DFT results

Nb₂TiC₃ [C2/m] / r2SCAN with the coupling to phonons / linear specific heat coefficient at the r2SCAN level 7.55 mJ/(mol K²)
delta-NiIn [Pm-3m] / DFT-r2SCAN / mean interband contribution to Im ε between 800 and 2500 nm 2.8 / spectrally averaged (700–1350 nm) volume-normalised absorption of a small nanosphere in water 10.8 μm² per μm³ / spectrally averaged (400–700 nm) volume-normalised absorption of a small nanosphere in water 18.4 μm² per μm³
ZrY₂N₃ [C2/m] / DFT-r2SCAN / compression modulus 200 GPa
Ir₄LaGe₃P₉ [R3], temperature: 300 / Boltzmann equation in r2SCAN / average lattice thermal conductivity at room temperature (r2SCAN) 17.4 W/m-K / 300 K lattice thermal conductivity (LTC) in the lowest-κ direction from r2SCAN Boltzmann transport calculations 16.83 W/m-K / max/min LTC anisotropy at room temperature (DFT-r2SCAN + BTE) 1.10 / mean fractional phonon linewidth ⟨Γ/ω⟩ at room temperature from r²SCAN 0.3 % / r2SCAN BTE coherent share of κ_lat at room temperature 0.57 %
Sc4HfN5 [I4/m] / DFT-r2SCAN / ρ_calc 6.25 g cm⁻³ / energy relative to competing phases -1 meV atom⁻¹ / crystal binding energy relative to isolated atoms 6.83 eV per atom / DOS(EF) 0.14 per eV per atom
Sc₄NiN₃ [P4/mmm] / DFT-r2SCAN / ρ(300 K) for 8 nm × 8 nm wire (r2SCAN, SOC-corrected where applicable) 19.5 micro-ohm cm / electron transport relaxation time τtr at room temperature (Drude model, r2SCAN, incl. any SOC correction) 29.9 fs / electrical resistivity due to phonon scattering at 77 K in the Ziman approximation, using r2SCAN with any correction for spin-orbit interaction 1.39 micro-ohm cm / ħω_p (r2SCAN, incl. any SOC correction) 3.06 eV / temperature coefficient of the phonon-limited resistivity at room temperature (r2SCAN, with any spin-orbit correction) 0.447 % per K / resistivity anisotropy ρ_max/ρ_min 95.41
Mo₆MgO₁₂ [R-3] / DFT-r2SCAN / volume per atom 11.9 Å3/atom
ordered Mg₀.₂₅Zn₀.₇₅O [R3m] / DFT-r2SCAN / compression modulus 143 GPa
NO2F [C2/c], (010) surface / r2SCAN+rVV10 / γ_surf 0.12 J/m2
VCoGe [F-43m] / DFT-r2SCAN / E_f -0.38 eV per atom
InIr₂Dy₂ [P4/mbm] / DFT-r2SCAN / ρ_calc 12.92 g cm⁻³ / DOS(EF) 0.504 per eV per atom
tellurium(IV) oxide (TeO₂) [Pnma] / DFT-HSE06 / computed VBM–CBM gap 4.26 eV; vs experiment: TeO2 (amorphous): optical gap 3.79 eV (bulk glass)